At the PBEsol level, the (110) HfPtSi surface [Pnma, no. 62] (t_film = 10.0 Å) shows a mean distance to the nearest neighbour of 2.494 Å, a distance between the film's outermost nuclei of 9.239 Å and a shortest distance between two atoms of 2.332 Å.
According to PBE, the (110) CoNiSi2 surface [Pmm2, no. 25] (t_film = 8.7 Å) has a mean distance to the nearest neighbour of 2.310 Å, a distance between the film's outermost nuclei of 6.707 Å and a shortest distance between two atoms of 2.245 Å.